{"formula": "AuSb", "sg": "Fm-3m", "case": "(210) surface", "xc": "r²SCAN+rVV10", "work function φ [eV]": 4.69}
{"formula": "Ni3Pt7", "sg": "C2/m", "case": "(310) surface", "xc": "r2SCAN", "work function φ [eV]": 5.18}
{"formula": "Sc₂PdIn (110) surface", "sg": "Fm3̄m, No. 225", "xc": "r2SCAN", "work function φ [eV]": 3.80}
{"formula": "Ca₆Al₂O (311̄) surface", "sg": "C2/m, No. 12", "xc": "r²SCAN+rVV10", "work function φ [eV]": 2.44}
{"formula": "ScMgIn", "sg": "P63/mmc", "case": "(11-20) surface", "xc": "r2SCAN", "work function φ [eV]": 4.05}
{"formula": "Ta3Ge2", "sg": "P4/mbm", "case": "(201) surface", "xc": "r2SCAN", "work function φ [eV]": 4.47}
{"formula": "Hg₂In₂S (101̄1) surface", "sg": "R3̄m, No. 166", "xc": "r²SCAN+rVV10", "work function φ [eV]": 4.09}
{"formula": "ordered Hf₀.₅Ti₀.₅N (101) surface", "sg": "C2/m, No. 12", "xc": "r2SCAN", "work function φ [eV]": 2.39}
{"formula": "Ce₂Ni₂Zn (011) surface", "sg": "Immm, No. 71", "xc": "r2SCAN", "work function φ [eV]": 2.27}
{"formula": "LaPt₂Si₂ (112) surface", "sg": "P4/nmm, No. 129", "xc": "r²SCAN+rVV10", "work function φ [eV]": 3.88}
{"formula": "V₂MoRe (331) surface", "sg": "Fm3̄m, No. 225", "xc": "r2SCAN", "work function φ [eV]": 4.29}
{"formula": "Pr₃Si₂ (211) surface", "sg": "P4/mbm, No. 127", "xc": "r2SCAN", "work function φ [eV]": 3.07}
{"formula": "Pd₄SnSb (011) surface", "sg": "Pnma, No. 62", "xc": "r2SCAN", "work function φ [eV]": 4.50}
{"formula": "Hf₄N₅ (130) surface", "sg": "I4/m, No. 87", "xc": "r2SCAN", "work function φ [eV]": 2.62}
{"formula": "La₂MgNi₂ (201) surface", "sg": "P4/mbm, No. 127", "case": "non-spin-polarized", "xc": "r2SCAN", "work function φ [eV]": 2.96}
{"formula": "NbAl", "sg": "Cmmm", "case": "(010) surface", "xc": "r2SCAN", "work function φ [eV]": 4.04}
{"formula": "Ti₆O (21̄1̄1) surface", "sg": "P3̄1m, No. 162", "xc": "r2SCAN", "work function φ [eV]": 3.90}
{"formula": "Ir₂Si (011) surface", "sg": "Pnma, No. 62", "xc": "r2SCAN", "work function φ [eV]": 4.97}
{"formula": "ScSi₃ (130) surface", "sg": "Cmcm, No. 63", "xc": "r2SCAN", "work function φ [eV]": 4.39}
{"formula": "Sc₄Ni₃Ru (104) surface", "sg": "P4/mmm, No. 123", "case": "non-spin-polarized", "xc": "r2SCAN", "work function φ [eV]": 3.78}
{"formula": "CoNi₇Si₈ (1̄11) surface", "sg": "P1̄, No. 2", "case": "non-spin-polarized", "xc": "r2SCAN", "work function φ [eV]": 4.67}
{"formula": "CrCoPt₂ (111) surface", "sg": "P4/mmm, No. 123", "xc": "r2SCAN", "work function φ [eV]": 4.92}
{"formula": "Ta₅GaSn₂ (112) surface", "sg": "I4/mcm, No. 140", "xc": "r2SCAN", "work function φ [eV]": 4.03}
{"formula": "YbAu₃ (011) surface", "sg": "Pmmn, No. 59", "xc": "PBEsol", "work function φ [eV]": 4.79}